DFT results

Crystal, Space group, Case, measured, Theory, Remark, Result
Cu4Ag2PdIn3Sn2, Pm, "+3% uniaxial strain along [001], other dimensions held", -, r²SCAN, -, density of states within about 0.4 eV of the Fermi energy 0.345 states/eV per atom; applied uniaxial stress (σ > 0 for tension) 2.893 GPa
VFe5S8, Pm, -, -, optB88-vdW, -, density of states within about 0.4 eV of the Fermi energy 0.776 states/eV per atom
Cr3WB4, Pc, -, -, r²SCAN, -, density of states within about 0.4 eV of the Fermi energy 0.535 states/eV per atom
Pd2Ni, I4/mmm, moments aligned ferromagnetically, -, WC, -, density of states within about 0.4 eV of the Fermi energy 1.419 states/eV per atom; spin polarisation near the Fermi level -54.96 %; largest on-site spin moment 0.884 μB
La2Pt8NiPd, P6/mmm, -, -, r²SCAN+rVV10, -, density of states within about 0.4 eV of the Fermi energy 0.673 states/eV per atom; E − E(P-6m2 ordering) -18.20 meV/atom
La6YSe8, Fm-3m, -, -, HSE06, -, density of states within about 0.4 eV of the Fermi energy 0.388 states/eV per atom; Voigt–Reuss–Hill shear modulus 35.53 GPa; Hill Young's modulus E_H 89.90 GPa; elastic stiffness coefficient c11 155.5 GPa; elastic stiffness coefficient c12 17.88 GPa; elastic stiffness coefficient c44 22.07 GPa
Au2GaS3, Cc, -, -, N12, -, density of states within about 0.4 eV of the Fermi energy 0.308 states/eV per atom
Pt5S3Se6Te, P3m1, "(0001)-plane biaxial strain: +2.25%, cell clamped out of plane", -, v2-sregTM, -, density of states within about 0.4 eV of the Fermi energy 0.266 states/eV per atom
SrCa3Ir2Ag2N2, Cmmm, -, -, GGA-PBEsol, -, density of states within about 0.4 eV of the Fermi energy 0.379 states/eV per atom; E − E(Fmmm ordering) -9.587 meV/atom
FeIr2Zn, R-3m, tetrahedral magnetic structure, -, AM05, doubtful, density of states within about 0.4 eV of the Fermi energy 0.907 states/eV per atom; ΔE vs. the FM-start solution 74.22 meV per Fe atom
Y2LuZn6Al6, Fmmm, -, -, HISS, -, density of states within about 0.4 eV of the Fermi energy 0.202 states/eV per atom
Pt5PdCo6, Immm, "+2.4% biaxial strain in the (001) plane, other dimensions held", -, GGA-PBEsol, -, density of states within about 0.4 eV of the Fermi energy 1.212 states/eV per atom; spin polarisation near the Fermi level -62.45 %; largest on-site spin moment 1.950 μB; average in-plane stress (σ_xx + σ_yy)/2 (tensile > 0) 11.10 GPa
FeNi8Ag2, C2/m, -, -, r²SCAN, -, density of states within about 0.4 eV of the Fermi energy 0.849 states/eV per atom; spin polarisation near the Fermi level -65.88 %; largest on-site spin moment 3.108 μB
Ta2Sn3Te10, P-3m1, "(0001) biaxial strain, ε = +1%", -, HSE06+D3(BJ), -, density of states within about 0.4 eV of the Fermi energy 0.345 states/eV per atom
PuRuB4, Cmmm, -, -, LDA, not the ground state, density of states within about 0.4 eV of the Fermi energy 0.928 states/eV per atom; spin polarisation near the Fermi level 67.96 %; largest on-site spin moment 4.393 μB
CdCu2O3, Pmmn, fixed SrCu2O3 cell, -, HSE06, -, density of states within about 0.4 eV of the Fermi energy 0.221 states/eV per atom
NbMoSe4, Pmma, -, -, r²SCAN+D3(BJ), -, density of states within about 0.4 eV of the Fermi energy 0.517 states/eV per atom; E − E(Pmmn ordering) 0.792 meV/atom
Hf3Ru2Ni, I4/mmm, "56% unlike-species pairs, I4/mmm ordering", -, r²SCAN, -, density of states within about 0.4 eV of the Fermi energy 0.559 states/eV per atom; E − E(P4/mmm ordering) 7.798 meV/atom
Ta2RuPt, Cmmm, -, -, WC, -, density of states within about 0.4 eV of the Fermi energy 0.593 states/eV per atom
Nb3Si, I-4, -, -, GGA-PBEsol, -, density of states within about 0.4 eV of the Fermi energy 0.803 states/eV per atom
Ba3Nb2TiO9, P-3m1, under 5 GPa pressure, -, rMS-RPBEl, -, density of states within about 0.4 eV of the Fermi energy 0.228 states/eV per atom
Fe3CoPd2Ni6, P4mm, "(110) biaxial strain, ε = +1.5%", -, TM, -, density of states within about 0.4 eV of the Fermi energy 0.771 states/eV per atom; spin polarisation near the Fermi level -55.69 %; largest on-site spin moment 3.046 μB
MnPd, P4/mmm, +1.5% uniaxial strain along [001], "unstrained MnPd (CuAuI type, P4/mmm): ordered moment 4.4 μB (for Mn, 298 K, neutron diffraction)", rSCAN, -, density of states within about 0.4 eV of the Fermi energy 0.380 states/eV per atom; largest on-site spin moment 4.018 μB
BaPb3, R-3m, uniaxial strain ε = +0.75% along [0001], -, r²SCAN, -, density of states within about 0.4 eV of the Fermi energy 0.478 states/eV per atom; applied uniaxial stress (σ > 0 for tension) 0.404 GPa
C10H4Sb2S2, P21/c, -, -, r²SCAN+D4, -, density of states within about 0.4 eV of the Fermi energy 0.087 states/eV per atom
Al8N2P4SbAs, Amm2, -, -, GGA-PBEsol, -, density of states within about 0.4 eV of the Fermi energy 0.075 states/eV per atom
Cd4MnPd5, P4/mmm, spins alternating (110) planes, -, HSE06, -, density of states within about 0.4 eV of the Fermi energy 0.260 states/eV per atom; largest on-site spin moment 4.524 μB
V2Zr2Se7Te, Pm, -, -, vdW-DF, -, density of states within about 0.4 eV of the Fermi energy 0.531 states/eV per atom; spin polarisation near the Fermi level 71.05 %; largest on-site spin moment 1.488 μB
PdRuF6, R-3, -, -, r²SCAN, "doubtful: the run may have ended in a false, metastable or unconverged electronic or spin state", density of states within about 0.4 eV of the Fermi energy 0.366 states/eV per atom; spin polarisation near the Fermi level -96.37 %
ScHf3C2Te2, P3m1, -, -, HSE06, -, density of states within about 0.4 eV of the Fermi energy 0.247 states/eV per atom
NbSn3Se8, P3m1, -, -, r²SCAN+rVV10, "doubtful: the average over energy may be far from the value at the Fermi level itself, and can even change the other way", density of states within about 0.4 eV of the Fermi energy 0.217 states/eV per atom
BaCaCu8P4, C2/m, -, -, GGA-PBEsol, -, density of states within about 0.4 eV of the Fermi energy 0.352 states/eV per atom